compound; symmetry; system; functional; remark; result
beta-Si3N4; P63/m; Ti on Si's site next to a vacancy of N, charge +1, on the N site with 3 Si at 1.73 Å, atom: N with 2 Si at 1.72 to 1.73 Å and 1 Ti at 1.87 Å, 1.9 Å from the defect; PBEsol ΔSCF on r2SCAN geometries; such values missed their lab check; "N 1s binding energy shift with respect to the corresponding site in the pristine bulk -0.02 eV; N 1s BE shift referenced to the mean over N sites in the pristine host 0.08 eV"
CoSi2(111) (bare, Si-Co-Si termination); -; N atom (bonded to H, C and Si) of intact adsorbed SiH2(NHtBu)2, surface coverage 0.91 nm⁻²; PBEsol ΔSCF on r2SCAN+rVV10 geometries; "not checked against measurements; at best metastable, as a reacted form is lower"; core-level N 1s binding-energy shift (relative to N bonded to H, C and Si in gaseous SiH2(NHtBu)2, after adding the adsorbate-free surface's work function) -0.26 eV